Simulation summary

r2SCAN + T-matrix and Boltzmann transport gives a Ti_Al center in wurtzite AlN (P63mc) (neutral defect, S = 1/2, concentration 1 × 10²⁰ cm⁻³, directionally averaged) (remark: this method missed its lab check; leaves out scattering by the defect's spin or reorientation) a phonon thermal conductivity at 200 K of 244 W/m-K, a phonon thermal conductivity at 400 K of 126 W/m-K and a phonon thermal conductivity at 600 K of 87.2 W/m-K.
r²SCAN gives Ta (Im-3m) ((110)[001] shear loading, all other σij = 0) (remark: past the first instability in r2SCAN) a volume strain εV under 38.5% applied shear strain of 5.3 %.